Calculated properties

| Formula | System | Functional | Remark | Nuclear quadrupole coupling constant C_Q of ⁶⁷Zn [MHz] | EFG tensor asymmetry |
|---|---|---|---|---|---|
| amorphous InGaZnO$_{4}$ (a-InGaZnO$_{4}$) | Zn atom (with a share of the trapped electrons; neighbours O at 2.07, 2.09 and 2.11 Å; nearest metal Zn at 2.79 Å; 1.62 Å from the defect) at an O vacancy (charge 0; the missing O was bonded to 1 In and 3 Zn; nearest metals Zn at 1.6 Å, In at 1.7 Å, Zn at 1.8 Å, Zn at 2.8 Å and Zn at 3.3 Å) | LAK on r²SCAN geometries | such values missed their lab check; a learned potential made the glass; includes a lasting rearrangement of the glass | -13.7 | 0.36 |